formula & symmetry & system & functional & remark & result \\
\hline
AgPt$_{5}$P & P4/mmm & - & DFT (r2SCAN) & - & average volume per atom 15.6 Å³/atom \\
CaTeO$_{4}$ & Pbcn & - & DFT (r2SCAN) & - & density 4.65 g/cm^3; E$_{compound}$ − E$_{competing}$ phases -50 meV per atom; E$_{coh}$ 4.59 eV atom⁻¹ \\
InBiO$_{3}$ & Pna2$_{1}$ & - & DFT (r2SCAN) & - & mean sound velocity (Debye average) 2.61 km s⁻¹; maximum sound velocity over all directions 4.81 km s⁻¹; slowest speed of sound in any crystal direction 1.81 km s⁻¹; acoustic impedance Z (polycrystal) 38.5 MRayl; Cahill minimum thermal conductivity κ$_{min}$ at room temperature 0.80 W m-1 K-1 \\
Mo$_{3}$Ba$_{4}$O$_{10}$ & I4/mmm & - & r2SCAN+U & - & magnetic moment 0.00 μB per atom \\
V$_{4}$La$_{11}$O$_{26}$ & P$\bar{1}$ & - & DFT (r2SCAN) & - & inverse absorption coefficient α⁻¹ at 30.4 nm from time-dependent density functional theory 21.5 nm; inverse absorption coefficient α⁻¹ at 58.4 nm from time-dependent density functional theory 9.9 nm; R(30.4 nm) from TDDFT 1.35 %; R(58.4 nm) from TDDFT 5 % \\
AlCu$_{2}$BS$_{4}$ & I$\bar{4}$ & (101) facet & DFT (r2SCAN) & - & E$_{surf}$ 0.48 J/m2 \\
MgZn2Se3 & Cc & - & perturbation theory (r2SCAN) & - & ε$_{∞}$ (AMSET input) 5.6 \\
In$_{3}$SbSe$_{2}$ & I4/mmm & - & Eliashberg theory (on r2SCAN's linear response, with PBEsol's spin-orbit correction) & - & Sommerfeld constant from r2SCAN with any spin-orbit coupling correction included 8.31 mJ/(mol K²); anisotropic Migdal–Eliashberg critical temperature T$_{c}$ (r²SCAN, SOC-corrected where applicable) 3.4 K; λ 0.74; T$_{c}$ from the isotropic Eliashberg equations using r2SCAN with any SOC correction applied 3.2 K; relative width of the superconducting gap distribution on the Fermi surface in r2SCAN, with any spin-orbit coupling correction 52 %; r2SCAN London penetration depth λ$_{L}$ in the clean limit, including any SOC correction 49 nm \\
SnSi & F-43m & - & DFT (r2SCAN) & - & density 4.48 g/cm^3; E$_{compound}$ − E$_{competing}$ phases 149 meV per atom; E$_{coh}$ 3.81 eV atom⁻¹ \\
AgZn2InTe4 & I-42m & (102) surface & r2SCAN+rVV10 & - & ionisation energy 5.35 eV \\
SnNbHf & I4/mmm & - & DFT (r2SCAN) & - & density 10.36 g/cm^3; E$_{compound}$ − E$_{competing}$ phases -2 meV per atom; E$_{coh}$ 5.70 eV atom⁻¹; DOS at E$_{F}$ 0.42 per eV per atom \\
YPtBr & P-3m1 & - & DFT (r2SCAN) & - & rigidity modulus 9 GPa; elastic modulus 24 GPa \\
NaTl & Cmcm & (310) surface & r2SCAN+rVV10 & perhaps lowered by a distortion & E$_{surf}$ 0.44 J/m2 \\
Cd2SnGeP4 & I-4 & (103) surface & DFT (r2SCAN) & - & E$_{surf}$ 0.75 J/m2 \\
In4SbP3 & P-43m & - & r2SCAN+rVV10 & - & rigidity modulus 30 GPa; elastic modulus 77 GPa \\
KNd2S3 & P63/mmc & - & DFT (r2SCAN) & - & formation enthalpy -2.18 eV atom⁻¹ \\